[RPBE] yttrium aluminum phosphide (Y2AlP3) [P-6m2, No. 187]: density of states within about 0.2 eV of the Fermi level = 0.194 states/eV per atom
[DFT (LDA)] HCoSe2 [Cmcm], on the lattice of HFeSe2: density of states within about 0.2 eV of the Fermi level = 0.408 states/eV per atom
[vdW-DF-C09] titanium bismuth iron oxide (TiBiFe2O6) [R3, No. 146]: density of states within about 0.2 eV of the Fermi level = 0.809 states/eV per atom, spin polarisation near the Fermi level = 18.72 %, largest spin moment on one atom = 3.658 μB
[PBE+D3(BJ)] hexagonal GaTe: density of states within about 0.2 eV of the Fermi level = 0.018 states/eV per atom
[DFT (PBE)] gold carbide (Au4C3) [R-3m, No. 166]: density of states within about 0.2 eV of the Fermi level = 0.436 states/eV per atom
[DFT (r2SCAN)] WMo2 intermetallic [P-3m1, No. 164], -0.5% biaxial strain in the (0001) plane: density of states within about 0.2 eV of the Fermi level = 0.498 states/eV per atom, mean Fermi velocity = 8.088 10⁵ m/s, energy relative to the unstrained cell = 1.451 meV/atom, mean in-plane stress, positive in tension = -2.444 GPa
[MS2] CrSi2-type Ge2Ta, +2.25% biaxial strain in the (0001) plane: density of states within about 0.2 eV of the Fermi level = 0.367 states/eV per atom
[DFT (LDA)] TiWRh2 intermetallic [P4/mmm, No. 123]: density of states within about 0.2 eV of the Fermi level = 0.890 states/eV per atom, mean Fermi velocity = 3.897 10⁵ m/s
[DFT (LDA)] MnFe7 intermetallic [P2/m, No. 10], +1% biaxial strain in the (001) plane: density of states within about 0.2 eV of the Fermi level = 1.101 states/eV per atom, spin polarisation near the Fermi level = 42.66 %, largest spin moment on one atom = 2.215 μB
[LAK] RuCuAl intermetallic [P3m1, No. 156], at 9 GPa: density of states within about 0.2 eV of the Fermi level = 0.691 states/eV per atom, mean Fermi velocity = 3.123 10⁵ m/s
[DFT (r2SCAN)] tin germanide (Sn5Ge3) [P-43m, No. 215] (remark: doubtful): density of states within about 0.2 eV of the Fermi level = 0.028 states/eV per atom
[DFT (PBEsol)] iridium platinum silicide (IrPtSi2) [P2_1/m, No. 11], +0.75% biaxial strain in the (100) plane: density of states within about 0.2 eV of the Fermi level = 0.134 states/eV per atom, energy relative to the unstrained cell = 2.031 meV/atom, mean in-plane stress, positive in tension = 3.030 GPa
[DFT (PBE)] iridium oxide (IrO2) [P4_2/mnm, No. 136]: density of states within about 0.2 eV of the Fermi level = 0.510 states/eV per atom
[rev-vdW-DF2] 2H-NbS2, at 8 GPa: density of states within about 0.2 eV of the Fermi level = 0.847 states/eV per atom
[DFT (r2SCAN)] Fe [Fm-3m, No. 225] (remark: doubtful): density of states within about 0.2 eV of the Fermi level = 1.593 states/eV per atom, mean Fermi velocity = 3.789 10⁵ m/s, shear modulus (Hill average) = 182.6 GPa, Young's modulus (Hill average) = 459.2 GPa, elastic constant C11 = 453.7 GPa, elastic constant C12 = 246.6 GPa [experimental value: Fe (Im-3m): Young's modulus 210 GPa (welded); Fe (α bcc, Im-3m): shear modulus 82 GPa]
[optB88-vdW] PtSeTe [P3m1, No. 156]: density of states within about 0.2 eV of the Fermi level = 0.346 states/eV per atom